DFT results

* Cu2O(100) surface bearing 5.6 bridging OH groups per nm², representing the native oxide of copper, reaction RuCp2 → C10H9Ru* + H* (by C-H scission; RuCp2 = bis(cyclopentadienyl)ruthenium), 1.43 nm² cell, gas at 10 Pa: transition-state theory on HSE06-D3(BJ)//r²SCAN+rVV10 (remark: r2SCAN+rVV10 missed its lab check on sticking probabilities; a by-product's leaving isn't counted; a higher saddle may lie on the way; the product can fall back, so it assumes a further step that takes 1 s) log10 of the net rate per site in s⁻¹, ignoring competing reactions (150 °C) -10.4, log10 of the net rate per site in s⁻¹, ignoring competing reactions (250 °C) -8.3, log10 of the net rate per site in s⁻¹, ignoring competing reactions (350 °C) -6.8, log10 of the net rate per site in s⁻¹, ignoring competing reactions (450 °C) -6.3
* amorphous In-Ga-Zn oxide (In:Ga:Zn = 2:1:2), O atom (of a hydroxyl; neighbours Zn at 1.92 Å (which has 4 O), In at 2.18 Å (5 O); H at 0.990 Å; 0.99 Å from the defect) at interstitial H (charge +1; as a hydroxyl; nearest metals Zn at 2.4 Å, In at 2.5 Å, Ga at 2.5 Å, Ga at 2.5 Å and Zn at 2.6 Å): r²SCAN ΔSCF (remark: a learned potential made the glass; without the cell's charged background, about 0.2 eV higher per unit of positive charge) core-level O 1s binding-energy shift (relative to its element's mean in the defect-free film) 1.56 eV
* the reaction SiH2I* → SiH2* + I* on Mo/Si-terminated tetragonal MoSi2(110): RPBE//rev-vdW-DF2 (remark: not checked against measurements) reaction energy (each species adsorbed separately) -0.37 eV
* the gas-phase ion-pair formation e⁻ + Rh(CO)3 → Rh(CO)2⁻ + CO⁺ + e⁻: ωB97M-V//ωB97X-D3(BJ) (remark: not checked against measurements; unsure, as CCSD(T) disagrees) thermochemical threshold energy at 0 K 13.65 eV
* clean GaAs(001)-c(4×4)β surface, neutral In atom on Ga's site, 1.28 nm² cell: ωB97M-V//r²SCAN+rVV10 (remark: r2SCAN+rVV10 missed its lab check) segregation energy from the ninth atomic layer to the third atomic layer (negative if favourable) -0.26 eV, segregation energy from the ninth atomic layer to the fifth atomic layer (negative if favourable) -0.05 eV, segregation energy from the ninth atomic layer to the seventh atomic layer (negative if favourable) -0.05 eV
* Cu [Fm-3m], interstitial I, most stable site, I takes a site of Cu and pushes that atom out, I next to 13 Cu, host Cu displaced off the lattice sites, I taken from HI with release of H2: RPBE on rescaled r²SCAN geometries (remark: not checked against measurements; the small cell strains the interstitial, raising its energy) solution energy (without zero-point energy) 5.70 eV, solution energy (with zero-point energy from r2SCAN) 5.72 eV
* e + SiF2(OH) → OH + SiF2+ + 2e (dissociative ionization, gas phase): ωB97M-V//ωB97X-D3(BJ) (remark: not checked against measurements) thermochemical threshold energy at 0 K 13.98 eV
* a free-standing (101) film of 8 cation layers cut from polar orthorhombic (Pca21) Hf0.5Zr0.5O2, polar axis c, Hf and Zr in alternate planes, with 1 × (OH⁻ added on the positive face and H⁺ added on the negative face) per 37 Å² cell: r²SCAN on r²SCAN+rVV10 geometries (remark: not checked against measurements; sensitive to the arrangement of H) vacuum level at the polarization's positive face minus that at its negative face 0.15 eV